Calculations on tetragonal Pd₉AuIn₂ [P4/mmm] with r2SCAN meta-GGA yield a permittivity at 633 nm (ε1) of -9.3 and a permittivity at 633 nm (ε2) of 17. Experiment gives TlErTe2 (R-3m) a density of 7.58 g/cm³ (α-NaFeO2 type, X-ray density). Calculations on rhombohedral TlErTe₂ [R3̄m] with r2SCAN+rVV10 yield a shear modulus of 22.8 GPa, a Young's modulus of 56.8 GPa, a Poisson ratio of 0.25, a density of 7.78 g/cm³, a hydrostatic bulk modulus of 37.2 GPa and a universal anisotropy index of 1.3. Calculations on monoclinic MnAlBr₅ [C2/c] with HSE06 hybrid DFT yield a calculated least direct gap of 4.30 eV. Calculations on rhombohedral La₄GdSe₅ [R3̄m] with r2SCAN+rVV10 yield a volume of 27.3 Å³/atom. Calculations on Na2CeSnI8 [P2/m] with r2SCAN+rVV10 yield a states at Fermi level with spin-orbit coupling of 0.72 per eV per atom. With r2SCAN+rVV10 shifted to the HSE06 gap, we obtain for orthorhombic BiI₂F [Immm] a refractive index at long wavelengths of 2.43, an electronic permittivity of 5.92, a refractive index at 589 nm of 2.67, a birefringence at long wavelengths of 0.820, a birefringence at 589 nm of 1.094 and a Abbe number of 7.3. With r2SCAN meta-GGA, we obtain for tetragonal Pd₁₂SnSb₃ [P4/mmm] an electrons per atom (filled shells, Sb 5s) of 1.6, a band centre from the Fermi level (filled shells, Sb 5s) of -10.14 eV, an electrons per atom (filled shells, Sb 5p) of 3.1 and a band centre from the Fermi level (filled shells, Sb 5p) of -5.05 eV. With r2SCAN meta-GGA, we obtain for cubic TaNb₆Ga [Pm3̄] a formation energy of -0.15 eV/atom.